Simulation summary

At the PBE+D3(BJ) level, bismuth monotelluride in P-3m1 (strained +4.5% in shear between [0001] and [1-100]) shows a mean nearest-neighbour (NN) spacing of 3.071 Å, a shortest Bi nearest-neighbour distance of 3.043 Å and a longest Bi–X distance (X = first-shell neighbor) of 3.265 Å. At the MACE-MPA-0 (machine-learned potential) level, PtCu5Sn6 in C2/m (biaxial ε_∥ = +1%, (001) plane) shows a total energy per atom referenced to zero strain of 1.349 meV/atom and a mean in-plane stress σ_∥ (positive = tensile) of 1.084 GPa. According to PBE+D3(BJ), WSSe in P-3m1 (under uniaxial strain of -1% in the [11-20] direction) (remark: doubtful) has an electron band mass of 0.49 mₑ. At the SCAN level, an atomically thin sheet of SnCdSSe (isotropic in-plane strain of +0.8%) (remark: doubtful) shows a VBM depth below vacuum of 4.42 eV. According to GGA-PBEsol, CdHg3SeTe3 in Pmm2 has a formation energy per atom of -0.22 eV atom⁻¹. According to GGA-PBE, LaHfNO2 in Pmma has an electron band mass of 0.58 mₑ. According to r²SCAN, CsCl-type ZnY has a DOS within ~0.2 eV of E_F of 0.892 states/eV per atom and a mean Fermi velocity ⟨v_F⟩ of 3.932 10⁵ m/s. At the GGA-PBEsol level, Li3Mn3SbO8 in C2/m shows a maximum site-projected spin moment of 4.306 μ_B. At the LDA level, Ca2PCl in P3m1 shows a B_0 of 43 GPa. According to PBE+U, Mn2NiNb2O8 in C2/c has a calculated band gap on the k-point mesh, which may exceed the true gap (0 if below 0.1 eV) of 2.12 eV. According to GFN1-xTB (tight binding), Pb4SnSe5 in R-3m (biaxial ε_∥ = +1%, (0001) plane) has a total energy per atom referenced to zero strain of 1.361 meV/atom and a mean in-plane stress σ_∥ (positive = tensile) of 0.857 GPa. At the MACE-MPA-0 (machine-learned potential) level, TaSiCSn in P3m1 shows a lowest zone-center optical phonon frequency (negative if imaginary) of -35.92 cm⁻¹. According to WC, IrPtNi2Si4 in Pm has a DOS within ~0.2 eV of E_F of 0.275 states/eV per atom. At the GGA-PBEsol level, Fe2PtNi in Pmm2 (biaxial ε_∥ = -1%, (010) plane) shows a magnetic moment of 1.54 μ_B/atom. According to HSE06@PBE, ilmenite NaSbO3 in R-3 (+2.4% biaxial strain in the (0001) plane, other dimensions held) has a calculated E_g of 3.78 eV. When unstrained NaSbO3 (ilmenite, R-3) is measured, the band gap is 3.6 eV. According to PBE+D3(BJ), In2Sb2SeTe5 in R3m has a crystal density of 6.596 g/cm^3, a mean nearest-neighbour (NN) spacing of 2.954 Å, a lattice parameter along the a axis of 4.244 Å, a lattice parameter c of 57.62 Å and an average nearest-neighbor distance at the 6-coordinate In site of 2.957 Å. At the PBE+D3(BJ) level, HfSeTe in P2/m (-2.4% uniaxial strain along [100]) shows a lowest zone-center optical phonon frequency (negative if imaginary) of 45.64 cm⁻¹. At the GGA-PBEsol level, Mn3CuN in P-4m2 shows a DOS within ~0.4 eV of E_F of 0.823 states/eV per atom and a maximum site-projected spin moment of 2.842 μ_B. Experimentally, Mn3CuN (tetragonal, P4/mmm) has an ordered moment of 1.12 μB (for Mn, Mn III site, approximate). At the GGA-PBEsol level, cubic perovskite cesium magnesium fluoride (under uniaxial strain of +3% in the [111] direction) shows a total energy per atom referenced to zero strain of 4.263 meV/atom and a longitudinal stress in uniaxial tension (+) or compression (−) of 3.494 GPa. At the LDA+SOC level, Pb2CGe in P3m1 shows a DOS within ~0.2 eV of E_F of 0.382 states/eV per atom. At the LDA level, In2Ga3AuBi6 in P3m1 shows a formation energy per atom of 0.09 eV atom⁻¹. According to LDA, SbBN2 in Pmmn (remark: doubtful: it includes the strain energy of another functional's geometry) has a formation energy per atom of -0.01 eV atom⁻¹. According to mBJ, CaAl2HfO6 in P4/mmm (at 6 GPa) has an orientationally averaged effective hole mass (harmonic average) of 0.991 mₑ. According to PBE+D3(BJ), MgB2Cl8 in P-3m1 (with the lattice vectors of MgB2Br8) (remark: doubtful) has an electron band mass of 0.81 mₑ. According to LDA, an atomically thin sheet of tantalum disulfide has a DOS within ~0.2 eV of E_F of 0.731 states/eV per atom and an in-plane ⟨Y_2D⟩ of 110.7 N/m. At the GGA-PBEsol level, AsTe in Fm-3m (+1% (001) biaxial strain, out-of-plane dimension fixed) (remark: without LO-TO splitting) shows a highest-frequency Γ mode without LO–TO splitting of 146 cm⁻¹. According to PET-OMat-S+D3(BJ) (machine-learned potential), niobium pentafluoride in I4/m has a shear modulus (VRH average) of 15.20 GPa, an E_VRH of 37.03 GPa, an elastic stiffness constant C11 of 15.17 GPa, an elastic stiffness constant C12 of 7.35 GPa, an elastic stiffness constant C13 of 2.92 GPa and an elastic stiffness constant C33 of 238.0 GPa. At the GGA-PBEsol level, PbMgSSe in P3m1 shows a crystal density of 4.735 g/cm^3, a mean nearest-neighbour (NN) spacing of 2.574 Å, a lattice parameter along the a axis of 4.271 Å, a lattice parameter c of 7.604 Å and an average nearest-neighbor distance at the 4-coordinate Mg site of 2.557 Å. At the GGA-PBEsol level, MoAg in P-6m2 (remark: without LO-TO splitting) shows a highest-frequency Γ mode without LO–TO splitting of 202 cm⁻¹. According to SevenNet-0 (machine-learned potential), ZrCo4Al8 in I4/mmm has a formation energy per atom of -0.57 eV atom⁻¹. At the GGA-PBEsol level, fcc copper shows a DOS within ~0.2 eV of E_F of 0.299 states/eV per atom and a mean Fermi velocity ⟨v_F⟩ of 10.93 10⁵ m/s. At the SevenNet-l3i5 (machine-learned potential) level, TaSiC2 in P3m1 (biaxial ε_∥ = -0.5%, (10-10) plane) shows a total energy per atom referenced to zero strain of 0.629 meV/atom and a mean in-plane stress σ_∥ (positive = tensile) of -1.635 GPa.